Computed values

We ran PET-OMat-S (machine-learned potential) on triclinic ZnCu2Al2Te6 [P1] and found that its polycrystalline shear wave velocity is 1.453 km s⁻¹ and its θD from the mean sound velocity is 157.5 K.

When SrAg3Ga [I4mm] is calculated with PBEsol (remark: without LO-TO splitting), the ω_max(Γ) is 188 cm-1.

We ran optB86b-vdW on hexagonal Fe11Co [P-6m2] and found that its DOS within ~0.4 eV of EF is 1.370 states/eV per atom.

We ran r2SCAN on the (100) surface of Ta5Co [Cmmm] (9.1 Å film) and found that its workfunction is 4.65 eV.

We ran PBEsol on Ti substituting for Fe (12-fold site) in Fe5Al8 [I-43m] (1 in 10) and found that its energy of substitution is 0.42 eV.

When triclinic Zn3AsPO8 [P1] is calculated with r2SCAN+D3(BJ), the average electron effective mass is 0.39 m_e.

When a neutral Ca vacancy in orthorhombic CaAu [Cmcm] (24 atoms per supercell) is calculated with r2SCAN, the mean outward NN displacement Δr around the defect is 0.079 Å and the largest displacement of a host atom is 0.173 Å.

We ran r2SCAN on monoclinic LaLuW3O12 [Cc] and found that its La–neighbour distance averaged over the 8 closest atoms is 2.490 Å and its Lu–neighbour distance averaged over the 8 closest atoms is 2.353 Å.

We ran LDA on a neutral Mg interstitial in monoclinic Mg4CuGa [C2/c] (supercell size: 24 atoms, reference: pure elements) (remark: doubtful: it includes the strain energy of another functional's geometry) and found that its formation energy is 0.85 eV.

We ran PBEsol on a (100)-oriented surface of tetragonal Fe3Pt [I4/mmm] (slab thickness = 9.1 Å) and found that its total magnetic moment per atom is 2.17 μB/atom.

When a (110)-oriented surface of cubic SrMoF6 [Fm-3m] (slab thickness = 9.2 Å) is calculated with r2SCAN, the average nearest-neighbor distance ⟨dNN⟩ is 2.001 Å, the geometric slab thickness excluding atomic radii is 8.774 Å and the shortest interatomic contact is 1.863 Å.

When monoclinic Sc8AgGa2 [C2/m] is calculated with PET-OMAD-S (machine-learned potential), the Hill shear modulus is 20.42 GPa, the Young's modulus (Voigt–Reuss–Hill average) is 55.07 GPa, the VRH Poisson's ratio is 0.348, the isotropic aggregate VP is 4.513 km s⁻¹, the polycrystalline shear wave velocity is 2.179 km s⁻¹ and the θD from the mean sound velocity is 263.0 K.

We ran HSE06 on a (010)-oriented surface of monoclinic Bi2InS4Cl [C2/m] (slab thickness = 3.9 Å) and found that its computed band gap is 3.30 eV.

When substitutional F on the Cl site in tetragonal La3Ga4Cl [I4/mcm] (site fraction 1/4) is calculated with r2SCAN, the unit-cell edge length a is 8.177 Å, the lattice parameter c is 11.31 Å, the average bond length at the dopant site (6 nearest neighbors) is 2.906 Å and the volumetric strain based on volume per atom is -1.461 %.

When a (010)-oriented surface of monoclinic CaAg2ZnF8 [C2/m] (slab thickness = 10.3 Å) is calculated with LDA (remark: doubtful: it includes the strain energy of another functional's geometry), the surface energy σ is 0.47 J m-2.

When triclinic RbNbI4Cl2 [P-1] is calculated with AM05, the computed band gap is 0.62 eV.

We ran mBEEF on monoclinic AgHg2InSeS3 [Cm] and found that its ΔHf is -0.34 eV per atom.

We ran r2SCAN on a neutral Cu vacancy (site 2 of 2) in trigonal PtCuAl [P-3m1] (supercell size: 36 atoms, reference: pure elements) (remark: doubtful) and found that its formation energy is 0.00 eV.

When substitutional Sb on the Zn site in tetragonal CdHg2ZnTe4 [P-42m] (site fraction 1/4) is calculated with r2SCAN (remark: doubtful), the net spin magnetic moment per cell is 0.250 μB and the largest atomic spin magnetic moment is 0.075 μB.

We ran r2SCAN on substitutional Zn on the In site (6-fold site) in tetragonal In3S4 [I4_1/amd] (site fraction 1/12) and found that its energy of substitution is -0.62 eV.

We ran vdW-DF2 on monoclinic InGaTeS [Pm] and found that its ΔHf is -0.49 eV per atom.

We ran r2SCAN on monoclinic Cu3Ni3Sn2 [Pm] and found that its volume is 13.2 Å³/atom.

We ran optB88-vdW on substitutional W on the Ti site in L12 TiPd3 (site fraction 1/8) (remark: doubtful: it includes the strain energy of another functional's geometry) and found that its energy of substitution is 3.31 eV.

We ran optB88-vdW on rhombohedral Pd3AgSe6 [R3] (remark: doubtful) and found that its DOS within ~0.4 eV of EF is 0.475 states/eV per atom.

When substitutional Cd on the Cu site in monoclinic CoAu2CuSn4 [P2/m] (site fraction 1/4) is calculated with optB88-vdW (remark: doubtful: it includes the strain energy of another functional's geometry), the energy of substitution is 0.76 eV.

When substitutional As on the Si site (site 2 of 2) in orthorhombic CaPd3Si2 [Imm2] (site fraction 1/12) is calculated with PBEsol, the DOS within ~0.4 eV of EF is 0.376 states/eV per atom.

We ran PET-OMat-S (machine-learned potential) on trigonal InAl3N2As2 [P3m1] and found that its K0 is 89 GPa.

When Sc2Co3In [P63/mmc] is calculated with PBEsol, the elastic modulus C13 is 95.12 GPa, the elastic modulus C33 is 154.2 GPa, the elastic modulus C44 is 21.42 GPa, the highest phonon frequency at q = 0 for the cell used in the calculation is 304.4 cm-1, the largest atomic spin magnetic moment is 0.835 μB and the VRH Poisson's ratio is 0.370.

When a (110)-oriented surface of tetragonal Ti3MoRh2 [P4/mmm] (slab thickness = 8.8 Å) is calculated with HSE06, the workfunction is 4.33 eV.

When a neutral Te vacancy (site 1 of 2) in CaMo6Te6 [P-6] (26-atom cell, from the pure elements) is calculated with MS1 (remark: doubtful: it includes the strain energy of another functional's geometry), the formation energy is 2.37 eV.

When trigonal InGaTe2 [P-3m1] is calculated with HSE06+D3, the computed minimum direct energy gap is 1.024 eV.

We ran LDA on the (110) surface of LiAlTe2 [I-42d] (20.2 Å film) (remark: doubtful: it includes the strain energy of another functional's geometry) and found that its surface energy σ is 0.46 J m-2.